- Cd2HgS3 (P3m1): r²SCAN V/N 25.7 Å^3/atom
- Sc2ZrCo3(101) surface (P4/mmm), 11.8 Å thin film: r²SCAN net magnetization 0.24 Bohr magnetons per atom
- K2N2F (C2/m): GGA-PBEsol minimum optical phonon frequency ω_min at the Γ point (imaginary modes negative) 104.2 cm⁻¹
- Zr3PdHg4 (I4/mmm): GGA-PBEsol bulk modulus 118 GPa
- Sb2AsS2 (C2/m): PBEsol+D3(BJ) computed E_gap (HOMO-LUMO) 0.105 eV
- Ti2Ta5Nb (I4/mmm), neutral Ta vacancy (next to 8 Ta), 32-atom cell: GGA-PBEsol DOS within ~0.4 eV of E_F 1.388 states/eV per atom
- Y3ScRh4Te4 (P-43m): MACE-MPA-0+D3(BJ) (machine-learned potential) V/N 21.9 Å^3/atom
- Al3PAs2(110) surface (Cmc2_1), 11.9 Å thin film: HSE12 computed band-gap energy 2.65 eV